- a free-standing (001) film of 6 cation layers cut from antipolar orthorhombic (Pbca) Hf0.5Zr0.5O2, indexed on a 10.0 × 5.2 × 5.1 Å cell, Hf and Zr in alternate planes, bare, doped with 2 Y for Hf and 1 O vacancy per 53 Å² cell, dopants in the second cation layer: PBEsol on r²SCAN+rVV10 geometries (remark: not checked against measurements; includes a lasting rearrangement of the host) solution energy E_sol with respect to C-type Y2O3 and monoclinic HfO2 -0.274 eV per Y, change in vacuum-level offset upon doping (face nearer the dopants minus far face) 1.03 eV